First-principles data

zinc-blende GaN, +3% equibiaxial strain in (001), other strain components zero
functional: HSE06@PBE
calculated electronic band gap: 2.5 eV
experimental value: unstrained GaN (zincblende, F-43m): band gap 3.3 eV (0 K)